DFT-PBE predicts that Mg4NaRb3F12 in #229 ((111) plane strained biaxially by +1.5%) has an energy relative to the unstrained cell of 2.570 meV/atom and a mean in-plane stress, positive in tension of 1.985 GPa.
PET-OMAD-S (machine-learned potential) predicts that Sc2GaAl in Cmmm (+0.8% biaxial strain in the (100) plane) has an energy relative to the unstrained cell of 1.009 meV/atom and a mean in-plane stress, positive in tension of 1.059 GPa.